compound  space group  method  shortest Au–Al distance [Å]  shortest Ca–Al distance [Å]
Ca2AuAl  P21/m  r2SCAN  2.56  3.18